Calculated properties

Task: estimate the optB88-vdW result for the (101) surface plane of Hf4CuGa [No. 124] (film thickness 4.0 Å) (remark: doubtful: it includes the strain energy of another functional's geometry).
Answer: surface energy γ 1.92 J/m^2

Q: What does r2SCAN+rVV10 give for ordered Hf0.25Ti1.75CN [No. 160]?
A: The electronic density of states near the Fermi level (within about 0.4 eV) is 0.283 states/eV per atom.

Q: What does mBEEF give for tungsten-site hafnium (HfW) in WRuB4 [No. 187] (1 in every 4 substituted)?
A: The electronic density of states near the Fermi level (within about 0.4 eV) is 0.318 states/eV per atom.

Task: estimate the MS-PBEl result for antimony-site bismuth (BiSb) in Zr5Sb3Se [No. 193] (1 in every 12 substituted).
Answer: electronic density of states near the Fermi level (within about 0.4 eV) 0.577 states/eV per atom

Task: estimate the optPBE-vdW result for the (110) surface of TiNi2Ga [P4/mmm] (8.5 Å film) (remark: doubtful: it includes the strain energy of another functional's geometry).
Answer: surface energy γ 1.24 J/m^2

Q: What does PBEsol+SOC give for the (001) surface of K2Pd3Te4 [Fmmm] (13.5 Å film)?
A: The ionization energy is 3.46 eV.

Task: estimate the SOGGA result for Mo substituting for W in WRh3 [P63/mmc] (1 in 6) (remark: doubtful: it includes the strain energy of another functional's geometry).
Answer: energy of substitution 0.11 eV

Q: What does r2SCAN meta-GGA give for a neutral Al-on-As antisite (next to 2 Al and 2 In) in In4AlP2As3 [P1] (30-atom cell)?
A: The average outward displacement of the defect's nearest neighbors is 0.039 angstrom and the maximum atomic displacement in the host lattice is 0.144 angstrom.